DFT results

[transition-state theory on optB88-vdW//r2SCAN+rVV10] bare Co(0001) slab, reaction MoO2Br2 → MoO2Br* + Br*, 0.84 nm² cell, gas at 10 Pa (remark: r2SCAN+rVV10 missed its lab check on sticking probabilities; the adsorbed molecule has a nearly broken bond; the product can fall back, so it assumes a further step that takes 1 s): log10 of the net rate per site in s⁻¹, ignoring competing reactions (150 °C) = 3.6, log10 of the net rate per site in s⁻¹, ignoring competing reactions (250 °C) = 2.9, log10 of the net rate per site in s⁻¹, ignoring competing reactions (350 °C) = 2.4, log10 of the net rate per site in s⁻¹, ignoring competing reactions (450 °C) = 2.0
[transition-state theory on r2SCAN+rVV10] bare W(110) slab, reaction HfCp(OMe)3 → Hf(C5H5)(OMe)2* + OMe* (HfCp(OMe)3 = (cyclopentadienyl)trimethoxohafnium), 1.13 nm² cell, gas at 10 Pa (remark: this method missed its lab check on sticking probabilities; the product can fall back, so it assumes a further step that takes 1 s): log10 of the net rate per site in s⁻¹, ignoring competing reactions (150 °C) = 1.9, log10 of the net rate per site in s⁻¹, ignoring competing reactions (250 °C) = 1.6, log10 of the net rate per site in s⁻¹, ignoring competing reactions (350 °C) = 1.4, log10 of the net rate per site in s⁻¹, ignoring competing reactions (450 °C) = 1.2
[transition-state theory on rev-vdW-DF2//r2SCAN+rVV10] bare Mo(110) slab, reaction SiH2(NEt2)2 → SiH(NEt2)2* + H* (SiH2(NEt2)2 = bis(diethylamino)silane) at a full inhibitor layer of (dimethylamino)trimethylsilane (bound by SiMe3(NMe2) → SiC5H14N* + ½ H2; 2.0 per nm²), 1.54 nm² cell, gas at 10 Pa (remark: not checked against measurements; from a constrained structure, not a true saddle; the inhibitors move aside, over an unknown barrier; the top may be a constrained point on the way into the layer; with estimated vibrations): log10 of the net rate per site in s⁻¹, ignoring competing reactions (150 °C) = -6.9, log10 of the net rate per site in s⁻¹, ignoring competing reactions (250 °C) = -6.2, log10 of the net rate per site in s⁻¹, ignoring competing reactions (350 °C) = -5.6
[transition-state theory on optB88-vdW//r2SCAN+rVV10] hydroxylated m-ZrO₂(1̄11) surface (4.5 bridging OH/nm²), reaction MoOF4 → MoOF3* + F*, 1.33 nm² cell, gas at 10 Pa (remark: r2SCAN+rVV10 missed its lab check on sticking probabilities; includes a rearrangement of the surface; the product can fall back, so it assumes a further step that takes 1 s; with estimated vibrations): log10 of the net rate per site in s⁻¹, ignoring competing reactions (150 °C) = -12.8, log10 of the net rate per site in s⁻¹, ignoring competing reactions (250 °C) = -10.4, log10 of the net rate per site in s⁻¹, ignoring competing reactions (350 °C) = -8.7, log10 of the net rate per site in s⁻¹, ignoring competing reactions (450 °C) = -7.6
[transition-state theory on rev-vdW-DF2//r2SCAN+rVV10] a-Si₃N₄ with 4.3 F/nm² and 4.3 NH/nm², reaction N-H* + HfCp(NMe2)3 → N-Hf(C5H5)(NMe2)2* + HNMe2 (HfCp(NMe2)3 = (cyclopentadienyl)tris(dimethylamido)hafnium), 1.16 nm² cell, gas at 10 Pa (remark: this method missed its lab check on sticking probabilities; crowded by its periodic images; its edge-sharing tetrahedra may be unusually reactive; one patch of a glass that a learned potential made; other bonds change too; the adsorbed molecule has a nearly broken bond; the slab has a lower form): log10 of the net rate per site in s⁻¹, ignoring competing reactions (150 °C) = -3.5, log10 of the net rate per site in s⁻¹, ignoring competing reactions (250 °C) = -4.0, log10 of the net rate per site in s⁻¹, ignoring competing reactions (350 °C) = -4.3, log10 of the net rate per site in s⁻¹, ignoring competing reactions (450 °C) = -4.5
[transition-state theory on r2SCAN+rVV10] bare Ru(0001) slab, reaction Hacac → C5H7O2* + H* (by C-H scission; Hacac = acetylacetone (enol)), 1.01 nm² cell, gas at 10 Pa (remark: this method missed its lab check on sticking probabilities): log10 of the net rate per site in s⁻¹, ignoring competing reactions (150 °C) = 4.4, log10 of the net rate per site in s⁻¹, ignoring competing reactions (250 °C) = 4.4, log10 of the net rate per site in s⁻¹, ignoring competing reactions (350 °C) = 4.3, log10 of the net rate per site in s⁻¹, ignoring competing reactions (450 °C) = 4.3
[transition-state theory on ωB97M-V//r2SCAN+rVV10] dried amorphous SiO2, with strained, exposed Si and 1.4 free OH per nm², reaction [C6H5N]H* + HfCl4 → [C6H5N]HfCl3* + HCl at a full inhibitor layer of aniline (bound by aniline → C6H6N* + H*; 1.4 per nm²), less one molecule per cell,, 1.45 nm² cell, gas at 10 Pa (remark: not checked against measurements; an unconfirmed saddle; one patch of a glass that a learned potential made; the slab has a lower form; with estimated vibrations): log10 of the net rate per site in s⁻¹, ignoring competing reactions (150 °C) = -9.4, log10 of the net rate per site in s⁻¹, ignoring competing reactions (250 °C) = -5.5, log10 of the net rate per site in s⁻¹, ignoring competing reactions (350 °C) = -4.4
[transition-state theory on HSE06-D3(BJ)//r2SCAN+rVV10] amorphous Al2O3 with 7.2 OH per nm², reaction MoCl5 → MoCl4* + Cl* at a full inhibitor layer of HCOOH (bound by HCOOH + OH* → CHO2* + H2O; 4.5 per nm²), less one molecule per cell,, 1.11 nm² cell, gas at 10 Pa (remark: not checked against measurements; from a constrained structure, not a true saddle; one patch of a glass that a learned potential made; the product can fall back, so it assumes a further step that takes 1 s; the slab has a lower form; with estimated vibrations): log10 of the net rate per site in s⁻¹, ignoring competing reactions (250 °C) = -19.6, log10 of the net rate per site in s⁻¹, ignoring competing reactions (400 °C) = -16.8, log10 of the net rate per site in s⁻¹, ignoring competing reactions (550 °C) = -16.2